Simulation summary

FeN in Fm-3m (on the lattice of VN) was studied in r2SCAN, where its near-Fermi-level density of states (DOS, window half-width ≈ 0.2 eV) equals 0.688 states/eV per atom, its ⟨v$_F$⟩ equals 5.140 10⁵ m/s, its spin polarisation near the Fermi level equals -31.21 % and its largest atomic spin magnetic moment equals 3.223 μ_B.